Calculated properties

LaCu4PO [Cmcm, no. 63] (wavelength: 633, thickness: 10) was studied in r²SCAN+rVV10, for the best-conducting or the mean polarisation (remark: above a zero of ε1 at 1.27 eV that is too damped to count), where its lowest plasmon energy ħω_p (highest-conductivity or averaged polarization) equals 13.91 eV.
Sc2BeAl [Fm-3m, no. 225] was studied in r²SCAN, where its Allen–Dynes logarithmic average frequency equals 25.7 meV and its r2SCAN product λ⟨ω²⟩ of EPC constant and mean square phonon frequency equals 250 meV².